Computed values

When the reaction Si2Cl6 → Si(SiCl3)Cl2* + Cl* at a full inhibitor layer of aniline (bound by aniline → C6H6N* + ½ H2; 5.4 per nm²), less one molecule per cell, on clean (111) surface of copper (surface cell area 1.48 nm²) is calculated with r2SCAN+rVV10, the Bader charge of the reacting Cu atom at the transition state is 0.02 e, the Bader charge of the reacting Si atom at the transition state is 2.33 e and the Bader charge of the reacting Cl atom at the transition state is -0.67 e.